First-principles data

Crystal	Space group	Case	Functional	Remark	Result
a-InGaZnO (In:Ga:Zn = 2:1:3)	-	O atom (bonded to 1 In, 1 Ga and 2 Zn; 2.56 Å from the defect) at an O vacancy holding one H (charge -1; as H on metal; the missing O was bonded to 2 In and 1 Ga; nearest metals Ga at 2.0 Å, In at 2.4 Å, In at 2.4 Å, Zn at 3.1 Å and Ga at 3.1 Å)	LAK on r2SCAN geometries	such values missed their lab check; a learned potential made the glass; it may ionize in a larger cell; metals trap two of the electrons, and in HSE06 such forms are almost never as stable as charge +1; includes a lasting rearrangement of the glass	C_Q(¹⁷O) -3.59 MHz
O vacancy in the vicinity of the a-SiO₂/a-La₂O₃ interface	-	a-La₂O₃, 4.0 Å from interface 2, 4-La-bonded site, EF at a-La₂O₃ VBM, chemical potential from the O₂ molecule	HISS	one site in one model; not converged with the cell's size; not checked against measurements	formation energy of the defect with charge q = +1 2.42 eV; formation energy of the defect with charge q = -2 16.67 eV
an extra Ir atom in amorphous GeSe2	-	Fermi level at mid-gap	DD-PBE0 on r2SCAN geometries	not checked against measurements; a learned potential made the glass; the guest binds to a flaw of the glass in some cells	energetically favored charge state 1 e
ZB AlN containing 4.17% calcium and 4.17% tin (cation basis)	-	fully relaxed, single Al₄₄Ca₂Sn₂N₄₈ SQS	DFT (LDA)	not checked against measurements	ΔE relative to wurtzite 57.1 meV per formula unit
five-coordinate site of ScF₃(100)	-	ligand transfer F* + TiCl4 → Cl* + TiFCl3, which hands Cl to a top Sc atom (originally bonded to 5 F; already with 1 Cl in place of as many F), 1.62 nm² surface cell	r2SCAN+rVV10	-	zero-point vibrational energy correction to the adsorption energy before reaction 0.03 eV
AuAl2	Fm-3m	free-standing 0.85 nm thick (110) film, 4 atomic layers, 300 K, current along [1-10]	PBEsol + non-self-consistent spin-orbit coupling on rescaled r2SCAN geometries	not checked against measurements	ballistic-limit G/W 6.96 G₀/nm; G_ballistic/A 0.635 ×10¹⁵ S/m²; ratio of ballistic conductance per cross-sectional area to that of the bulk 0.954; σ/σ_bulk (same constant τ) 0.680
alpha-Al₂O₃	R-3c, no. 167	(C_Al–Si_Al) defect complex, charge +1, C3 symmetry, local vibrational mode: the only one, 2-fold degenerate	DFT-r2SCAN	its lab check passed, but had no case like this	change in harmonic wavenumber when the defect's carbon-12 atom is replaced by carbon-13 -31.0 1/cm
Ti(CH₂)Cl₃* → TiCl₃* + CH₂* on the Si/Ti-terminated C54-TiSi₂(131) surface, indexed with a < b < c	-	-	rev-vdW-DF2	-	r(Ti···C) of the scissile bond in the transition structure 3.13 Å; transition-state imaginary-mode wavenumber with immobile slab atoms, sign dropped 44 1/cm; transition-state net Bader charge of the adsorbate -1.55 e; ZPE difference between transition state and initial state 0.02 eV